{"compound": "one Zr atom on free-standing pristine monolayer 1H-MoTe2", "method": "HSE06+rVV10 on r2SCAN+rVV10 geometries", "remark": "not checked against measurements; the top is a crossing of two electronic states; assumes that the spin changes freely", "penetration barrier through the sheet from the most stable site [eV]": 4.14}
{"compound": "Si27C18O45H54 supercell representing low-k OSG (SiCOH) with 2 terminal methyls per 3 Si", "system": "reaction Si-O + H2O → Si-OH + H-O of one molecule with one Si-O bond, single typical site: bond length 1.62 Å, Si under attack with 3 O and 1 C neighbors, departing O with 2 Si neighbors and a bond angle of 150°", "method": "r2SCAN+rVV10", "remark": "this method missed its lab check on reaction energies; the glass is a bond-switching model", "energy of reaction from the separated gas molecule and glass, negative when energetically favored [eV]": 0.07}
{"compound": "CoSi2", "space_group": "Fm-3m", "system": "fluorite-type structure, in shear on (001) along [100], other stresses relaxed", "method": "r2SCAN meta-GGA", "remark": "past the first instability in r2SCAN", "strain normal to the shear plane at 28% shear strain [%]": -3.2, "strain normal to the shear plane at 29.1% shear strain [%]": -3.2, "strain normal to the shear plane at 30.3% shear strain [%]": -3.4, "strain normal to the shear plane at 31.5% shear strain [%]": -3.6}
{"compound": "Rh6Ti2B", "space_group": "Fm-3m", "system": "after r2SCAN structural relaxation", "method": "GGA-PBEsol", "Sharvin conductance per unit area through the (001) plane [×10¹⁵ S/m²]": 0.681, "Sharvin conductance per unit area through the (110) plane [×10¹⁵ S/m²]": 0.678, "Sharvin conductance per unit area through the (111) plane [×10¹⁵ S/m²]": 0.704}
{"compound": "gaseous FeS", "system": "name: iron monosulfide", "method": "ωB97M-V//ωB97X-D3(BJ)", "remark": "a ground state's spin is unsure", "Fe 4s character of the excess-electron orbital in the relaxed anion [%]": 47, "S 3p character of the excess-electron orbital in the relaxed anion [%]": 25, "fraction of the relaxed anion's excess-electron orbital outside the occupied free-atom shells [%]": 23, "RMS radius of the excess-electron orbital in the relaxed anion [Å]": 2.3}
{"compound": "amorphous InGaZnO4 quenched at 3 K/ps", "system": "Ga atom (bonded to 4 O; 3.33 Å from the defect) at an O vacancy (charge 0; the missing O was bonded to 3 In and 1 Zn; nearest metals Zn at 1.7 Å, In at 1.8 Å, In at 2.6 Å, In at 3.1 Å and In at 3.3 Å)", "method": "HSE06 on r2SCAN geometries", "remark": "such values missed their lab check; a learned potential made the glass", "C_Q(⁷¹Ga) [MHz]": 9.0}
{"compound": "CH4 adsorbed on bare Rh(111)", "system": "coverage 1.01 per nm², intact", "method": "r2SCAN+rVV10", "minimum H-Rh distance between adsorbate H and surface Rh [Å]": 2.40, "maximum change in C–H bond length upon adsorption [Å]": 0.012}
{"compound": "gaseous MoCp2(OH)", "system": "name: bis(cyclopentadienyl)(hydroxo)molybdenum", "method": "ωB97M-V//ωB97X-D3(BJ)", "ΔE for cation relaxation from the neutral equilibrium structure [eV]": -0.20}
{"compound": "electron-impact cracking of ReOF4 gas to ReF4⁺ + O + 2e⁻", "method": "r2SCAN-D4//ωB97X-D3(BJ)", "remark": "not checked against measurements", "thermochemical threshold Eth(0 K) [eV]": 16.17}
{"compound": "amorphous MoO3 with 4.1 OH per nm² (a model of molybdenum's native oxide)", "system": "HfCl4 adsorbed on a full inhibitor layer of (dimethylamino)trimethylsilane (bound by SiMe3(NMe2) + H* → SiC3H9* + C2H7N; 2.7 per nm²), 1.46 nm² cell", "method": "r2SCAN+rVV10", "remark": "not checked against measurements; one patch of a glass that a learned potential made", "molecular ΔE_ads (negative for binding) [eV]": -1.00}
{"compound": "reaction Al(acac)(CH3)2* → Al(acac)(CH3)* + CH3* on Co(0001)", "system": "acac: acetylacetonate", "method": "harmonic transition-state theory on optB88-vdW//rev-vdW-DF2", "remark": "the same calculation in rev-vdW-DF2 missed its lab check on barriers; no saddle, as the path falls straight to the products", "decadic logarithm of the forward rate coefficient in s⁻¹ at 200 °C": 12.4, "decadic logarithm of the forward rate coefficient in s⁻¹ at 300 °C": 12.5, "decadic logarithm of the forward rate coefficient in s⁻¹ at 400 °C": 12.5, "base-10 logarithm of the per-site reverse rate constant in s⁻¹ at 300 °C and unit coverages": 8.1, "log10 γ at 300 °C, γ = reaction probability per gas-surface collision": 0.0}
{"compound": "the gas-phase dissociative ionization e⁻ + Mg(OH)(OEt) → Mg(OEt)⁺ + OH + 2 e⁻", "method": "r2SCAN-D4//ωB97X-D3(BJ)", "remark": "not checked against measurements", "thermochemical threshold Eth(0 K) [eV]": 11.77}
{"compound": "amorphous Ga2O3", "system": "O atom (bonded to 3 Ga at 1.82 to 2.28 Å), defect-free, melt-quenched sample 3", "method": "LAK on r2SCAN geometries", "remark": "such values missed their lab check; a learned potential made the glass", "C_Q(¹⁷O) [MHz]": 4.59}
{"compound": "tetragonal GeO2", "system": "pair made of a germanium vacancy and arsenic at the germanium position, ground-state configuration in each charge state", "method": "DD-r2SCAN", "remark": "the supercell may bias an open shell's anisotropy; not checked against measurements", "linear strain dependence of the formation energy under in-plane biaxial tension on (001), defect charge -2, Fermi level pinned at the valence band edge [meV/%]": -169, "dE_f/dε for uniaxial stress ∥ [100] (ε > 0 in tension, q = -2, EF = E_VBM, min. over orientations) [meV/%]": -56, "maximum strain derivative of the defect formation energy over orientations, uniaxial tension along [100], charge state -2, Fermi level at the VBM [meV/%]": -32}
{"compound": "(110)/(110) interface of body-centered cubic tungsten and Os2Al3-type Ru2Al3", "system": "lower crystal first, 13:3 ratio of surface cells, max. strain 2%, 1° between close-packed directions of adjacent crystals", "method": "LAK + Landauer transport", "remark": "the same calculation in r2SCAN missed its lab check on sharp joins of pure metals; an idealized interface", "AR [fΩ m²]": 3.00, "1 − T̄ for electrons incident from the lower W (T̄ = mean transmission probability) [%]": 69.1, "mean R for electrons entering the interface from the upper Ru2Al3 [%]": 58.8, "conductance per area from the Landauer formula [×10¹⁵ S/m²]": 0.2131}
{"compound": "gaseous O2", "system": "name: oxygen", "method": "binary-encounter-Bethe (BEB) theory on Hartree-Fock orbitals with an ωB97M-V threshold", "remark": "not checked against measurements; its ionization threshold is unsure", "peak position of the electron-impact ionization cross section [eV]": 109}
{"compound": "gaseous CaF2", "system": "name: calcium difluoride", "method": "ωB97M-V//ωB97X-D3(BJ)", "ΔE for cation relaxation from the neutral equilibrium structure [eV]": -1.07, "anion relaxation energy (E_relaxed − E_neutral geometry) [eV]": -0.17}
{"compound": "electron-attachment-induced fragmentation of vapor-phase WOI2 into WOI⁻ and neutral I", "method": "PBE0-D3(BJ)//ωB97X-D3(BJ)", "remark": "not checked against measurements; a ground state's spin is unsure", "thermochemical threshold Eth(0 K) [eV]": 1.68}
{"compound": "defect complex of an oxygen vacancy and an added sulfur atom near the a-Al2O3/a-InGaZn4O7 heterointerface", "system": "0.1 Å deep in a-Al2O3, measured from interface 1", "method": "TASK", "remark": "one site in one model; shallow levels aren't counted; the defect moves or rebonds away from this site; includes a wider rearrangement of the stack; a charge that is stable in HSE06 wasn't tried in r2SCAN; its depth differs with its charge", "preferred charge state for a Fermi level at the valence band top of amorphous InGaZn4O7 [e]": 2, "q(EF = E_CBM), a-InGaZn4O7 [e]": 0.00}
{"compound": "α-cristobalite SiO2(101) with 4.9 single silanols per nm²", "system": "C atom (in C4H13N2Zr; bonded to 3 H and N; C-N 1.45 Å; one of 3 alike) of the adsorbed product of the step O-Zr(NMe2)3* → O-ZrH(NMe2)2* + MeN=CH2 (earlier: Zr(NMe2)4 binds at O-H and loses NMe2 as HNMe2), coverage 0.61 per nm²", "method": "r2SCAN ΔSCF on r2SCAN+rVV10 geometries", "remark": "its lab check passed, but had no case like this; the product may have lower forms", "C 1s BE (vs. E_vac of the adsorbate-free surface, one-point calibration to experiment) [eV]": 290.88}
{"compound": "bixbyite In2O3", "space_group": "Ia-3", "system": "Mg on In's site, charge 0, spin 1/2, on the In site with 6 O at a mean 2.19 Å, about C2 symmetry, nucleus: Mg with 6 O at 2.09 to 2.17 Å, part of the defect, 2.09 Å from the atom with the most spin", "method": "r2SCAN on HSE06 geometries", "remark": "a lower, rearranged state exists; the sign means little, as η is near 1", "²⁵Mg nuclear quadrupole coupling constant [MHz]": 4.04}
{"compound": "monoclinic HfO2", "space_group": "P21/c", "system": "S on O's site next to Sr on Hf's site, charge +4, at a 3-fold site of O, C1 symmetry, local vibrational mode: the highest of 3, mainly a stretch of O-S", "method": "HSE06 at r2SCAN's lattice", "remark": "its lab check passed, but had no case like this", "harmonic vibrational frequency [cm^-1]": 984}
{"compound": "Ir(111) with a quarter monolayer of O adsorbed at fcc hollows in a (2×2) pattern", "system": "C atom (in C4F5; bonded to 2 F and C, and to Ir of the surface) of reacted hexafluorobutadiene (split into F (on Ir) and C4F5 (on Ir and O)), surface coverage 0.98 nm⁻²", "method": "RPBE ΔSCF on r2SCAN+rVV10 geometries", "remark": "its lab check passed, but had no case like this; other products may be lower", "C 1s core-level binding energy relative to EF (calibrated against one experimental peak) [eV]": 287.28}
{"compound": "gaseous SiMe2Cl⁺", "system": "singlet, cation of: chlorodimethylsilicon", "method": "ωB97X-D3(BJ)", "ZPE [eV]": 2.046}
{"compound": "gas-phase ion-pair formation e⁻ + Ru(allyl)I(CO)2 → RuI(CO)2⁻ + allyl⁺ + e⁻", "method": "ωB97M-V//ωB97X-D3(BJ)", "remark": "not checked against measurements", "thermochemical threshold Eth(0 K) [eV]": 7.87}
{"compound": "GaP", "space_group": "F-43m", "system": "interstitial Li at the antiphase boundary on (110), after sliding sideways from the ideal structure, charge +1, relative to its lowest site in the bulk", "method": "PBEsol on rescaled r2SCAN geometries (VASP)", "remark": "not checked against measurements", "E_seg (1.1 Å from the fault midplane, coordinated by 3 P + 1 Ga) [eV]": 0.138, "relative energy of the site adjacent to 4 phosphorus atoms at a distance of 4.8 Å from the middle of the fault [eV]": -0.011}
{"compound": "loss of one Br atom from adsorbed MoO2Br2 to the Mo(321) surface, leaving MoO2Br* and Br*", "method": "harmonic transition-state theory on optB88-vdW//rev-vdW-DF2", "remark": "the same calculation in rev-vdW-DF2 missed its lab check on barriers; it probably has a faster way to split; only an estimate, as no saddle converged", "decadic logarithm of the forward rate coefficient in s⁻¹ at 200 °C": 11.1, "decadic logarithm of the forward rate coefficient in s⁻¹ at 300 °C": 11.4, "decadic logarithm of the forward rate coefficient in s⁻¹ at 400 °C": 11.6, "base-10 logarithm of the per-site reverse rate constant in s⁻¹ at 300 °C and unit coverages": 5.9, "log10 γ at 300 °C, γ = reaction probability per gas-surface collision": 0.0}
{"compound": "amorphous oxide with a metal composition of In:Ga:Zn = 4:2:3", "system": "In atom (neighbours O at 2.06, 2.12, 2.15, 2.18 and 2.57 Å; nearest metal Ga at 3.08 Å; 2.17 Å from the defect) at an O vacancy (charge +1; the missing O was bonded to 3 In; nearest metals In at 1.9 Å, In at 2.2 Å, In at 2.3 Å, Ga at 3.0 Å and Zn at 3.1 Å)", "method": "r2SCAN meta-GGA", "remark": "not checked against measurements; a learned potential made the glass; it may ionize in a larger cell; this method's Ga and In couplings were 30 to 70% too small in two measured radicals; the isotropic part lacks core polarization; this form is never the stable one in HSE06", "isotropic hyperfine parameter a for In-115 [MHz]": 652, "smallest-magnitude principal value of the ¹¹⁵In hyperfine tensor [MHz]": 632, "second-strongest principal hyperfine coupling to the indium-115 nucleus [MHz]": 633, "¹¹⁵In A-tensor principal value (largest by absolute value) [MHz]": 691}
{"compound": "fluorinated (10-10) facet of wurtzite-phase ZnO carrying 11.9 F per square nanometre", "system": "reaction Zn* + F* + HI(g) → ZnI* + HF(g) at a top Zn atom (originally bonded to 4 F and 1 O), simulation cell with a 1.34 nm² cross-section parallel to the surface", "method": "HSE06-D3(BJ)//r2SCAN+rVV10", "remark": "not checked against measurements; the surface is metastable, as it has a lower form", "ΔE of ligand uptake [eV]": -1.11}
{"compound": "bare W(110)", "system": "reaction [S]* + Si2Cl6 → Cl* + [S]Si(SiCl3)Cl2* at a full inhibitor layer of butanethiol (bound by BuSH → C4H9* + S* + ½ H2; 2.7 per nm²), 1.48 nm² cell, gas at 10 Pa", "method": "transition-state theory on r2SCAN+rVV10", "remark": "not checked against measurements; an unconfirmed saddle; with estimated vibrations", "log10 A (s⁻¹), reaction from the adsorbed state, 400 °C": 12.4, "decadic logarithm of the rate coefficient in s⁻¹ for reaction out of the adsorbed state at 400 °C": 3.7}
{"compound": "splitting of the cyclic adsorbate CH2CH2CHCHCH into adsorbed CpH and one hydrogen adatom on the silicon-terminated (111) facet of NiSi2", "method": "optB88-vdW//rev-vdW-DF2", "remark": "the same calculation in rev-vdW-DF2 missed its lab check; the barrier may be too low, as DFT didn't follow the whole path", "barrier height from the adsorbed reactant to the transition state [eV]": 1.08}
{"compound": "parallel-plate capacitor of wurtzite-type Al0.67Sc0.33N(0001) with both Au(111) plates grounded", "system": "film: 8 cation layers, single domain, alloy ordering: zigzag minority-cation chains, electrodes: FCC Au strained to film, interfaces: abrupt", "method": "PBEsol with a finer k-mesh on r2SCAN+rVV10 geometries", "remark": "the same calculation in HSE06 missed its lab check; an electrode reconstructed", "Φn (P pointing away from the interface) [eV]": 1.77, "φBn at the interface where P points from the film into the electrode [eV]": 1.12, "hole barrier height for polarization directed away from the interface [eV]": 0.81, "p-type SBH (polarization into the interface) [eV]": 1.46}